Calculated properties

With r²SCAN, we obtain for Pd (palladium) (#225) a bulk modulus K of 184 GPa. As measured, Pd (Fm-3m) has a bulk modulus of 189 GPa (fcc).